First-principles data

r2SCAN+rVV10 predicts that the (101) facet of Al2MgSe4 in I-4, tetragonal (remark: may be polar) has a surface energy of 0.67 J/m2.
DFT (PBEsol) predicts that the (001) facet of OsTa2Si in P42/n, tetragonal has a surface energy of 2.79 J/m2.
r2SCAN meta-GGA gives the (213) facet of TiAlLiSe4 in I-4, tetragonal a surface energy of 0.48 J/m2.
r2SCAN+rVV10 predicts that the (031) facet of MgLi5SbTe2 in Imm2, orthorhombic has a surface energy of 0.40 J/m2.
r2SCAN meta-GGA gives the (111) facet of Cu4TbAg4K3Rb2F32 in P4, tetragonal a surface energy of 0.32 J/m2.
r2SCAN meta-GGA gives the (130) facet of Hf2Si in Fddd, orthorhombic a surface energy of 2.32 J/m2.
r2SCAN+rVV10 predicts that the (21-31) facet of RhLu3O6 in R-3, rhombohedral (remark: may be polar) has a surface energy of 1.80 J/m2.
r2SCAN meta-GGA predicts that the (211) facet of BaGeAs2 in I-42d, tetragonal (remark: may be polar) has a surface energy of 0.57 J/m2.
r2SCAN+rVV10 gives the (100) facet of IrTh3H4O4 in Amm2, orthorhombic a surface energy of 0.99 J/m2.
r2SCAN+rVV10 predicts that the (011) facet of Bi4CaSr2RaFr4 in Pmn21, orthorhombic (remark: may be polar) has a surface energy of 0.44 J/m2.
r2SCAN meta-GGA gives the (01-15) surface of ScAl3O6 in R3 a surface energy of 1.88 J/m2.
r2SCAN meta-GGA predicts that the (100) facet of Ni5Sr in Pnma, orthorhombic has a surface energy of 1.21 J/m2.
r2SCAN meta-GGA gives the (10-11) facet of Ga4Ru6Mn2Mo3Sc in R-3m, rhombohedral a surface energy of 2.28 J/m2.
r2SCAN meta-GGA gives the (101) facet of Os2MgO6 in P42/mnm, tetragonal a surface energy of 1.61 J/m2.
r2SCAN meta-GGA gives the (100) facet of Al8Ni5Na5O24 in Amm2, orthorhombic a surface energy of 0.44 J/m2.
r2SCAN meta-GGA predicts that the (210) surface of CsAuSn2 in Fd-3m has a surface energy of 0.34 J/m2.